Si dangling bond back-bonded to three C atoms near the Al2O3/4H-SiC(0001) interface, 0.8 Å into the 4H-SiC from interface 1, the Si face, (0001), of 4H-SiC against Al2O3, total charge 0, reaction: Si• + NH3 → Si-NH2 + H | HSE06 (remark: one path at one site in one model; an end point may not be fully relaxed; not checked against measurements) | final-state energy, EFS, with the bare neutral dangling bond and NH3 in the gas phase as the energy zero: -0.04 eV